First-principles data

- V_O defect in the interface region of Al2O3 on Ge(001), depth 0.4 Å in a-Al2O3 from interface 1, top Ge(001) face/Al2O3, site bound to 2 Ge and 1 Al: DFT-HSE06 (remark: one site in one model; one charge is only metastable; includes a wider rearrangement of the stack; the carrier is trapped on other atoms nearby; its rebonding leaves an atom further out short of a bond; not converged with the cell's size; this method missed its lab check; includes rebonding) charge transition level above the Ge VBM for -1 → 0, at the fixed geometry of the initial charge state 0.15 eV, energy gained by relaxing the defect in charge state 0 from the geometry of charge state -1 1.02 eV, offset ΔQ of the potential energy minima in the configuration coordinate diagram, 0/-1 25.1 amu^½ Å
- amorphous In2O3, reaction In-O + NH3 → In-NH2 + H-O of one molecule with one In-O bond, at one 2.1 Å bond picked for a low transition state, with the attacked In bonded to 5 O, and the leaving O to 4 In at angles of 109°, 122° and 123° to the bond: PBE0-D3(BJ) on r2SCAN+rVV10 geometries (remark: not checked against measurements; a learned potential made the glass; other bonds change too; the search is unsure in glasses with a metal; includes a lasting rearrangement of the glass) energy of the pre-reaction complex relative to the gas-phase molecule and the bare glass 0.43 eV